With r2SCAN, we obtain for TiPd2Cu (I4/mmm) a bare plasma frequency ω_pl of 4.26 eV, an rms band velocity at the Fermi level of 4.58 ×10⁵ m/s, a figure of merit ρ_0λ of 13.2 ×10⁻¹⁶ Ω m², a minimum unscreened plasma frequency of 3.82 eV, a maximum plasma energy ħω_p of 5.01 eV and a ρλ product along the best axis of 9.30 ×10⁻¹⁶ Ω m².
With r2SCAN, we obtain for IrCuGa4 (I41/amd) a bare plasma frequency ω_pl of 6.15 eV, an rms band velocity at the Fermi level of 8.23 ×10⁵ m/s, a figure of merit ρ_0λ of 11.1 ×10⁻¹⁶ Ω m², a minimum unscreened plasma frequency of 5.81 eV, a maximum plasma energy ħω_p of 6.32 eV and a ρλ product along the best axis of 10.4 ×10⁻¹⁶ Ω m².
Calculations on La8RuPd2 (C2/m) with r2SCAN yield a bare plasma frequency ω_pl of 2.18 eV, an rms band velocity at the Fermi level of 2.49 ×10⁵ m/s, a figure of merit ρ_0λ of 27.5 ×10⁻¹⁶ Ω m², a minimum unscreened plasma frequency of 2.04 eV, a maximum plasma energy ħω_p of 2.34 eV and a ρλ product along the best axis of 23.8 ×10⁻¹⁶ Ω m².
Calculations on Ca2Ir2ZnSn3 (Cm) with r2SCAN yield a bare plasma frequency ω_pl of 4.08 eV, an rms band velocity at the Fermi level of 5.80 ×10⁵ m/s, a figure of merit ρ_0λ of 17.8 ×10⁻¹⁶ Ω m², a minimum unscreened plasma frequency of 3.13 eV, a maximum plasma energy ħω_p of 4.91 eV and a ρλ product along the best axis of 12.5 ×10⁻¹⁶ Ω m².
With r2SCAN+rVV10, we obtain for La2Ge2Se (R-3m) a bare plasma frequency ω_pl of 3.71 eV, an rms band velocity at the Fermi level of 5.69 ×10⁵ m/s, a figure of merit ρ_0λ of 23.4 ×10⁻¹⁶ Ω m², a minimum unscreened plasma frequency of 1.88 eV, a maximum plasma energy ħω_p of 4.34 eV and a ρλ product along the best axis of 17.7 ×10⁻¹⁶ Ω m².
Calculations on Y2Pt2Si (C2/c) with r2SCAN yield a bare plasma frequency ω_pl of 2.50 eV, an rms band velocity at the Fermi level of 2.94 ×10⁵ m/s, a figure of merit ρ_0λ of 25.7 ×10⁻¹⁶ Ω m², a minimum unscreened plasma frequency of 2.06 eV, a maximum plasma energy ħω_p of 2.80 eV and a ρλ product along the best axis of 22.0 ×10⁻¹⁶ Ω m².
Calculations on MnTaS4 (Pmn21) with r2SCAN+rVV10 yield a bare plasma frequency ω_pl of 2.18 eV, an rms band velocity at the Fermi level of 3.44 ×10⁵ m/s, a figure of merit ρ_0λ of 39.3 ×10⁻¹⁶ Ω m², a minimum unscreened plasma frequency of 0.40 eV, a maximum plasma energy ħω_p of 3.52 eV and a ρλ product along the best axis of 15.7 ×10⁻¹⁶ Ω m².
Calculations on NbRh2Pt (P4/mmm) with r2SCAN yield a bare plasma frequency ω_pl of 4.82 eV, an rms band velocity at the Fermi level of 4.21 ×10⁵ m/s, a figure of merit ρ_0λ of 10.3 ×10⁻¹⁶ Ω m², a minimum unscreened plasma frequency of 4.68 eV, a maximum plasma energy ħω_p of 4.88 eV and a ρλ product along the best axis of 9.96 ×10⁻¹⁶ Ω m².
Calculations on UGe2 (Cmmm) with r2SCAN yield a bare plasma frequency ω_pl of 2.45 eV, an rms band velocity at the Fermi level of 3.01 ×10⁵ m/s, a figure of merit ρ_0λ of 27.1 ×10⁻¹⁶ Ω m², a minimum unscreened plasma frequency of 2.27 eV, a maximum plasma energy ħω_p of 2.64 eV and a ρλ product along the best axis of 23.4 ×10⁻¹⁶ Ω m².
Calculations on BaPd4Ge (C2/m) with r2SCAN yield a bare plasma frequency ω_pl of 2.95 eV, an rms band velocity at the Fermi level of 3.66 ×10⁵ m/s, a figure of merit ρ_0λ of 23.0 ×10⁻¹⁶ Ω m², a minimum unscreened plasma frequency of 2.50 eV, a maximum plasma energy ħω_p of 3.53 eV and a ρλ product along the best axis of 16.8 ×10⁻¹⁶ Ω m².
Calculations on Al3Te4 (R-3m) with r2SCAN+rVV10 yield a bare plasma frequency ω_pl of 3.35 eV, an rms band velocity at the Fermi level of 7.82 ×10⁵ m/s, a figure of merit ρ_0λ of 36.2 ×10⁻¹⁶ Ω m², a minimum unscreened plasma frequency of 1.20 eV, a maximum plasma energy ħω_p of 4.01 eV and a ρλ product along the best axis of 25.8 ×10⁻¹⁶ Ω m².
Calculations on La2HfIr4Ge3 (P-4m2) with r2SCAN yield a bare plasma frequency ω_pl of 3.07 eV, an rms band velocity at the Fermi level of 4.17 ×10⁵ m/s, a figure of merit ρ_0λ of 22.7 ×10⁻¹⁶ Ω m², a minimum unscreened plasma frequency of 2.36 eV, a maximum plasma energy ħω_p of 3.37 eV and a ρλ product along the best axis of 18.8 ×10⁻¹⁶ Ω m².
Calculations on Sc6Rh5Ge (Immm) with r2SCAN yield a bare plasma frequency ω_pl of 3.64 eV, an rms band velocity at the Fermi level of 4.86 ×10⁵ m/s, a figure of merit ρ_0λ of 19.4 ×10⁻¹⁶ Ω m², a minimum unscreened plasma frequency of 3.43 eV, a maximum plasma energy ħω_p of 3.80 eV and a ρλ product along the best axis of 18.6 ×10⁻¹⁶ Ω m².
With r2SCAN, we obtain for Ca4MgAl2 (R-3m) a bare plasma frequency ω_pl of 1.83 eV, an rms band velocity at the Fermi level of 2.14 ×10⁵ m/s, a figure of merit ρ_0λ of 38.0 ×10⁻¹⁶ Ω m², a minimum unscreened plasma frequency of 1.80 eV, a maximum plasma energy ħω_p of 1.85 eV and a ρλ product along the best axis of 37.1 ×10⁻¹⁶ Ω m².
With r2SCAN, we obtain for CrPd3Pt4 (I4/mmm) a bare plasma frequency ω_pl of 5.15 eV, an rms band velocity at the Fermi level of 3.49 ×10⁵ m/s, a figure of merit ρ_0λ of 7.93 ×10⁻¹⁶ Ω m², a minimum unscreened plasma frequency of 4.17 eV, a maximum plasma energy ħω_p of 5.58 eV and a ρλ product along the best axis of 7.06 ×10⁻¹⁶ Ω m².
With r2SCAN, we obtain for La2Cu4AuGa3 (P-4m2) a bare plasma frequency ω_pl of 4.26 eV, an rms band velocity at the Fermi level of 4.73 ×10⁵ m/s, a figure of merit ρ_0λ of 14.0 ×10⁻¹⁶ Ω m², a minimum unscreened plasma frequency of 3.43 eV, a maximum plasma energy ħω_p of 4.63 eV and a ρλ product along the best axis of 11.7 ×10⁻¹⁶ Ω m².
Calculations on YPt2GeSi (P4/nmm) with r2SCAN yield a bare plasma frequency ω_pl of 4.71 eV, an rms band velocity at the Fermi level of 5.31 ×10⁵ m/s, a figure of merit ρ_0λ of 12.8 ×10⁻¹⁶ Ω m², a minimum unscreened plasma frequency of 2.94 eV, a maximum plasma energy ħω_p of 5.38 eV and a ρλ product along the best axis of 10.0 ×10⁻¹⁶ Ω m².
Calculations on Sr2Cu3AgP4 (P-4m2) with r2SCAN yield a bare plasma frequency ω_pl of 4.26 eV, an rms band velocity at the Fermi level of 5.68 ×10⁵ m/s, a figure of merit ρ_0λ of 17.0 ×10⁻¹⁶ Ω m², a minimum unscreened plasma frequency of 2.29 eV, a maximum plasma energy ħω_p of 4.96 eV and a ρλ product along the best axis of 12.7 ×10⁻¹⁶ Ω m².
With r2SCAN, we obtain for Mg2Fe3As (R-3m) a bare plasma frequency ω_pl of 2.55 eV, an rms band velocity at the Fermi level of 2.05 ×10⁵ m/s, a figure of merit ρ_0λ of 17.4 ×10⁻¹⁶ Ω m², a minimum unscreened plasma frequency of 2.16 eV, a maximum plasma energy ħω_p of 2.73 eV and a ρλ product along the best axis of 14.8 ×10⁻¹⁶ Ω m².
With r2SCAN, we obtain for SrYZn10 (Pmmm) a bare plasma frequency ω_pl of 5.10 eV, an rms band velocity at the Fermi level of 7.56 ×10⁵ m/s, a figure of merit ρ_0λ of 15.1 ×10⁻¹⁶ Ω m², a minimum unscreened plasma frequency of 4.42 eV, a maximum plasma energy ħω_p of 5.86 eV and a ρλ product along the best axis of 12.7 ×10⁻¹⁶ Ω m².
With r2SCAN, we obtain for Sc12ZrAl3 (P4/mmm) a bare plasma frequency ω_pl of 1.63 eV, an rms band velocity at the Fermi level of 1.64 ×10⁵ m/s, a figure of merit ρ_0λ of 33.8 ×10⁻¹⁶ Ω m², a minimum unscreened plasma frequency of 1.52 eV, a maximum plasma energy ħω_p of 1.68 eV and a ρλ product along the best axis of 30.7 ×10⁻¹⁶ Ω m².
With r2SCAN, we obtain for La2Zn5Al (Cmcm) a bare plasma frequency ω_pl of 2.68 eV, an rms band velocity at the Fermi level of 3.34 ×10⁵ m/s, a figure of merit ρ_0λ of 24.8 ×10⁻¹⁶ Ω m², a minimum unscreened plasma frequency of 2.46 eV, a maximum plasma energy ħω_p of 2.91 eV and a ρλ product along the best axis of 21.9 ×10⁻¹⁶ Ω m².
Calculations on SrLaGe3 (Cmcm) with r2SCAN yield a bare plasma frequency ω_pl of 2.97 eV, an rms band velocity at the Fermi level of 4.26 ×10⁵ m/s, a figure of merit ρ_0λ of 25.8 ×10⁻¹⁶ Ω m², a minimum unscreened plasma frequency of 2.15 eV, a maximum plasma energy ħω_p of 3.85 eV and a ρλ product along the best axis of 16.8 ×10⁻¹⁶ Ω m².
Calculations on La4Pd3Te8 (P-4m2) with r2SCAN+rVV10 yield a bare plasma frequency ω_pl of 4.51 eV, an rms band velocity at the Fermi level of 12.3 ×10⁵ m/s, a figure of merit ρ_0λ of 30.2 ×10⁻¹⁶ Ω m², a minimum unscreened plasma frequency of 0.24 eV, a maximum plasma energy ħω_p of 5.52 eV and a ρλ product along the best axis of 20.2 ×10⁻¹⁶ Ω m².
Calculations on Sc6HfZr2 (C2/m) with r2SCAN yield a bare plasma frequency ω_pl of 2.75 eV, an rms band velocity at the Fermi level of 2.45 ×10⁵ m/s, a figure of merit ρ_0λ of 17.4 ×10⁻¹⁶ Ω m², a minimum unscreened plasma frequency of 2.23 eV, a maximum plasma energy ħω_p of 3.12 eV and a ρλ product along the best axis of 13.7 ×10⁻¹⁶ Ω m².
Calculations on Zr3Au2Al4 (C2/m) with r2SCAN yield a bare plasma frequency ω_pl of 3.26 eV, an rms band velocity at the Fermi level of 4.05 ×10⁵ m/s, a figure of merit ρ_0λ of 19.7 ×10⁻¹⁶ Ω m², a minimum unscreened plasma frequency of 2.68 eV, a maximum plasma energy ħω_p of 4.10 eV and a ρλ product along the best axis of 14.2 ×10⁻¹⁶ Ω m².
Calculations on La6P5Se (C2/m) with r2SCAN+rVV10 yield a bare plasma frequency ω_pl of 2.90 eV, an rms band velocity at the Fermi level of 6.64 ×10⁵ m/s, a figure of merit ρ_0λ of 39.2 ×10⁻¹⁶ Ω m², a minimum unscreened plasma frequency of 2.79 eV, a maximum plasma energy ħω_p of 2.99 eV and a ρλ product along the best axis of 36.3 ×10⁻¹⁶ Ω m².
Calculations on La8P3OSe4 (R-3m) with r2SCAN+rVV10 yield a bare plasma frequency ω_pl of 3.03 eV, an rms band velocity at the Fermi level of 4.77 ×10⁵ m/s, a figure of merit ρ_0λ of 27.6 ×10⁻¹⁶ Ω m², a minimum unscreened plasma frequency of 2.65 eV, a maximum plasma energy ħω_p of 3.20 eV and a ρλ product along the best axis of 25.3 ×10⁻¹⁶ Ω m².
Calculations on La12Ir6In (Im-3) with r2SCAN yield a bare plasma frequency ω_pl of 1.87 eV, an rms band velocity at the Fermi level of 2.34 ×10⁵ m/s and a figure of merit ρ_0λ of 37.0 ×10⁻¹⁶ Ω m².
With r2SCAN, we obtain for VFe2Ru (F-43m) a bare plasma frequency ω_pl of 3.03 eV, an rms band velocity at the Fermi level of 3.46 ×10⁵ m/s, a figure of merit ρ_0λ of 20.8 ×10⁻¹⁶ Ω m² and a charge-current spin polarization P_j of -23 %.
With r2SCAN, we obtain for YNi3B (Imma) a bare plasma frequency ω_pl of 2.47 eV, an rms band velocity at the Fermi level of 2.49 ×10⁵ m/s, a figure of merit ρ_0λ of 22.4 ×10⁻¹⁶ Ω m², a minimum unscreened plasma frequency of 2.02 eV, a maximum plasma energy ħω_p of 2.98 eV and a ρλ product along the best axis of 16.3 ×10⁻¹⁶ Ω m².
With r2SCAN, we obtain for TiCu9 (C2/m) a bare plasma frequency ω_pl of 4.08 eV, an rms band velocity at the Fermi level of 4.20 ×10⁵ m/s, a figure of merit ρ_0λ of 13.7 ×10⁻¹⁶ Ω m², a minimum unscreened plasma frequency of 3.31 eV, a maximum plasma energy ħω_p of 4.44 eV and a ρλ product along the best axis of 11.1 ×10⁻¹⁶ Ω m².